isolated system of one neutral hydrogen atom and one neutral arsenic atom, pair energy minus the sum of the isolated-atom energies, lowest state found / scalar-relativistic Hartree-Fock (remark: not checked against measurements) / interaction energy (0.6 Å apart) 47.29 eV / interaction energy (0.7 Å apart) 28.33 eV / interaction energy (0.8 Å apart) 16.44 eV / interaction energy (0.9 Å apart) 8.942 eV / interaction energy (1 Å apart) 4.261 eV / interaction energy (1.1 Å apart) 1.387 eV
isolated system of one neutral xenon atom and one neutral tungsten atom, pair energy minus the sum of the isolated-atom energies, lowest state found / scalar-relativistic MP2 (remark: not checked against measurements) / interaction energy (0.6 Å apart) 2330.5 eV / interaction energy (0.7 Å apart) 1339.2 eV / interaction energy (0.8 Å apart) 796.3 eV / interaction energy (0.9 Å apart) 496.3 eV / interaction energy (1 Å apart) 319.6 eV / interaction energy (1.1 Å apart) 209.4 eV
isolated system of one neutral nickel atom and one neutral cesium atom, pair energy minus the sum of the isolated-atom energies, lowest state found / scalar-relativistic r2SCAN (remark: not checked against measurements) / interaction energy (0.7 Å apart) 709.1 eV / interaction energy (0.8 Å apart) 424.7 eV / interaction energy (0.9 Å apart) 254.0 eV / interaction energy (1 Å apart) 153.4 eV / interaction energy (1.1 Å apart) 94.09 eV / interaction energy (1.2 Å apart) 58.46 eV
an isolated pair of neutral H and Ir atoms, lowest electronic state found, relative to the separate atoms / scalar-relativistic MP2 (remark: not checked against measurements; lacks spin-orbit coupling, which matters here) / interaction energy (0.45 Å apart) 179.3 eV / interaction energy (0.5 Å apart) 130.4 eV / interaction energy (0.6 Å apart) 70.66 eV / interaction energy (0.7 Å apart) 38.88 eV / interaction energy (0.8 Å apart) 21.06 eV / interaction energy (0.9 Å apart) 10.66 eV
isolated system of one neutral arsenic atom and one neutral rhenium atom, pair energy minus the sum of the isolated-atom energies, lowest state found / scalar-relativistic Hartree-Fock (remark: not checked against measurements) / interaction energy (0.35 Å apart) 8508.4 eV / interaction energy (0.4 Å apart) 5794.6 eV / interaction energy (0.45 Å apart) 4083.1 eV / interaction energy (0.5 Å apart) 2936.2 eV / interaction energy (0.6 Å apart) 1537.2 eV / interaction energy (0.7 Å apart) 848.7 eV
an isolated pair of neutral Si and La atoms, lowest electronic state found, relative to the separate atoms / scalar-relativistic LDA (remark: not checked against measurements) / interaction energy (0.25 Å apart) 8237.5 eV / interaction energy (0.3 Å apart) 5467.6 eV / interaction energy (0.35 Å apart) 3708.9 eV / interaction energy (0.4 Å apart) 2583.5 eV / interaction energy (0.45 Å apart) 1864.0 eV / interaction energy (0.5 Å apart) 1388.4 eV
isolated system of one neutral selenium atom and one neutral xenon atom, pair energy minus the sum of the isolated-atom energies, lowest state found / scalar-relativistic ωB97M-V (remark: not checked against measurements) / interaction energy (0.7 Å apart) 910.9 eV / interaction energy (0.8 Å apart) 555.4 eV / interaction energy (0.9 Å apart) 347.7 eV / interaction energy (1 Å apart) 226.6 eV / interaction energy (1.1 Å apart) 152.5 eV / interaction energy (1.2 Å apart) 104.4 eV
isolated system of one neutral helium atom and one neutral cadmium atom, pair energy minus the sum of the isolated-atom energies, lowest state found / scalar-relativistic ωB97M-V (remark: not checked against measurements) / interaction energy (0.3 Å apart) 848.0 eV / interaction energy (0.35 Å apart) 585.3 eV / interaction energy (0.4 Å apart) 412.3 eV / interaction energy (0.45 Å apart) 297.1 eV / interaction energy (0.5 Å apart) 219.1 eV / interaction energy (0.6 Å apart) 127.1 eV
isolated system of one neutral lithium atom and one neutral mercury atom, pair energy minus the sum of the isolated-atom energies, lowest state found / scalar-relativistic ωB97M-V (remark: not checked against measurements) / interaction energy (0.9 Å apart) 59.15 eV / interaction energy (1 Å apart) 38.89 eV / interaction energy (1.1 Å apart) 26.03 eV / interaction energy (1.2 Å apart) 17.76 eV / interaction energy (1.3 Å apart) 12.32 eV / interaction energy (1.4 Å apart) 8.641 eV
isolated system of one neutral iron atom and one neutral lutetium atom, pair energy minus the sum of the isolated-atom energies, lowest state found / scalar-relativistic ωB97M-V (remark: not checked against measurements) / interaction energy (0.7 Å apart) 653.1 eV / interaction energy (0.8 Å apart) 360.2 eV / interaction energy (0.9 Å apart) 204.0 eV / interaction energy (1 Å apart) 118.7 eV / interaction energy (1.1 Å apart) 70.13 eV / interaction energy (1.2 Å apart) 41.39 eV
isolated system of one neutral phosphorus atom and one neutral nickel atom, pair energy minus the sum of the isolated-atom energies, lowest state found / scalar-relativistic MP2 (remark: not checked against measurements; far from CCSD(T), as second order isn't enough) / interaction energy (1.3 Å apart) 9.272 eV / interaction energy (1.4 Å apart) 3.531 eV / interaction energy (1.6 Å apart) -2.550 eV / interaction energy (1.8 Å apart) -4.722 eV
an isolated pair of neutral He and Tl atoms, lowest electronic state found, relative to the separate atoms / scalar-relativistic r2SCAN (remark: not checked against measurements; lacks spin-orbit coupling, which matters here) / interaction energy (2 Å apart) 0.686 eV / interaction energy (2.2 Å apart) 0.334 eV / interaction energy (2.4 Å apart) 0.158 eV / interaction energy (2.6 Å apart) 0.072 eV / interaction energy (2.8 Å apart) 0.031 eV
an isolated pair of neutral Be and Sb atoms, lowest electronic state found, relative to the separate atoms / scalar-relativistic PBE0 (remark: not checked against measurements) / interaction energy (0.9 Å apart) 66.73 eV / interaction energy (1 Å apart) 44.21 eV / interaction energy (1.1 Å apart) 30.01 eV / interaction energy (1.2 Å apart) 20.61 eV / interaction energy (1.3 Å apart) 14.13 eV / interaction energy (1.4 Å apart) 9.566 eV
an isolated pair of neutral He and Ne atoms, lowest electronic state found, relative to the separate atoms / scalar-relativistic CCSD(T) (remark: the same calculation in r2SCAN missed its lab check on noble gases' repulsion below 80 eV) / interaction energy (0.25 Å apart) 328.8 eV / interaction energy (0.3 Å apart) 217.7 eV / interaction energy (0.35 Å apart) 150.6 eV / interaction energy (0.4 Å apart) 108.7 eV / interaction energy (0.45 Å apart) 81.87 eV / interaction energy (0.5 Å apart) 64.30 eV
isolated system of one neutral sodium atom and one neutral rubidium atom, pair energy minus the sum of the isolated-atom energies, lowest state found / scalar-relativistic PBE0 (remark: not checked against measurements) / interaction energy (0.2 Å apart) 7807.8 eV / interaction energy (0.25 Å apart) 4906.2 eV / interaction energy (0.3 Å apart) 3213.7 eV / interaction energy (0.35 Å apart) 2188.7 eV / interaction energy (0.4 Å apart) 1549.7 eV / interaction energy (0.45 Å apart) 1137.2 eV
isolated system of one neutral yttrium atom and one neutral tungsten atom, pair energy minus the sum of the isolated-atom energies, lowest state found / scalar-relativistic Hartree-Fock (remark: not checked against measurements) / interaction energy (0.8 Å apart) 600.8 eV / interaction energy (0.9 Å apart) 369.3 eV / interaction energy (1 Å apart) 230.6 eV
an isolated pair of neutral Zr and Rh atoms, lowest electronic state found, relative to the separate atoms / scalar-relativistic LDA (remark: not checked against measurements) / interaction energy (0.7 Å apart) 872.3 eV / interaction energy (0.8 Å apart) 517.3 eV / interaction energy (0.9 Å apart) 302.4 eV / interaction energy (1 Å apart) 177.5 eV / interaction energy (1.1 Å apart) 104.3 eV / interaction energy (1.2 Å apart) 60.36 eV
isolated system of one neutral helium atom and one neutral fluorine atom, pair energy minus the sum of the isolated-atom energies, lowest state found / scalar-relativistic ωB97M-V (remark: not checked against measurements) / interaction energy (1.2 Å apart) 2.250 eV / interaction energy (1.3 Å apart) 1.464 eV / interaction energy (1.4 Å apart) 0.948 eV / interaction energy (1.5 Å apart) 0.607 eV / interaction energy (1.6 Å apart) 0.384 eV / interaction energy (1.8 Å apart) 0.146 eV
an isolated pair of neutral V and La atoms, lowest electronic state found, relative to the separate atoms / scalar-relativistic LDA (remark: not checked against measurements) / interaction energy (1.3 Å apart) 34.02 eV / interaction energy (1.4 Å apart) 19.47 eV / interaction energy (1.5 Å apart) 10.08 eV / interaction energy (1.6 Å apart) 4.054 eV / interaction energy (1.8 Å apart) -1.883 eV / interaction energy (2 Å apart) -3.548 eV
isolated system of one neutral zinc atom and one neutral indium atom, pair energy minus the sum of the isolated-atom energies, lowest state found / scalar-relativistic PBE0 (remark: not checked against measurements) / interaction energy (1.3 Å apart) 43.15 eV / interaction energy (1.4 Å apart) 28.24 eV / interaction energy (1.5 Å apart) 18.76 eV / interaction energy (1.6 Å apart) 12.40 eV / interaction energy (1.8 Å apart) 5.377 eV / interaction energy (2 Å apart) 2.175 eV
isolated system of one neutral manganese atom and one neutral ruthenium atom, pair energy minus the sum of the isolated-atom energies, lowest state found / scalar-relativistic PBE0 (remark: not checked against measurements) / interaction energy (1.2 Å apart) 34.10 eV / interaction energy (1.3 Å apart) 19.19 eV / interaction energy (1.4 Å apart) 10.40 eV / interaction energy (1.5 Å apart) 5.551 eV / interaction energy (1.6 Å apart) 2.977 eV / interaction energy (1.8 Å apart) 0.546 eV
isolated system of one neutral zinc atom and one neutral krypton atom, pair energy minus the sum of the isolated-atom energies, lowest state found / scalar-relativistic r2SCAN (remark: not checked against measurements) / interaction energy (3.25 Å apart) 0.080 eV / interaction energy (3.5 Å apart) 0.032 eV
isolated system of one neutral chromium atom and one neutral iridium atom, pair energy minus the sum of the isolated-atom energies, lowest state found / scalar-relativistic LDA (remark: not checked against measurements; lacks spin-orbit coupling, which matters here) / interaction energy (1.6 Å apart) -0.965 eV / interaction energy (1.8 Å apart) -4.276 eV / interaction energy (2 Å apart) -4.684 eV
isolated system of one neutral titanium atom and one neutral cesium atom, pair energy minus the sum of the isolated-atom energies, lowest state found / scalar-relativistic Hartree-Fock (remark: not checked against measurements) / interaction energy (0.7 Å apart) 657.4 eV / interaction energy (0.8 Å apart) 423.9 eV / interaction energy (0.9 Å apart) 286.0 eV / interaction energy (1 Å apart) 194.5 eV / interaction energy (1.1 Å apart) 131.7 eV / interaction energy (1.2 Å apart) 90.20 eV